First-principles data

formula	space group	method	conduction-band density of states effective mass [mₑ]	electron effective mass in the lightest direction [mₑ]	heaviest principal electron mass [mₑ]	energy separation to the next conduction band at the CBM [eV]	hole DOS mass [mₑ]	minimum eigenvalue of the hole effective-mass tensor [mₑ]
NaMn2AuP2	I4mm	r2SCAN+rVV10	1.96	0.54	23.54	1.17	0.67	0.27
SrGeN2	I-42d	DFT-r2SCAN	0.31	0.29	0.32	0.87	2.10	0.72
CaMg2As2	P-3m1	DFT-r2SCAN	1.62	0.29	2.35	2.06	0.56	0.20
ZnAl2S4	Fd-3m	r2SCAN+rVV10	0.89	0.43	0.43	0.00	5.57	0.73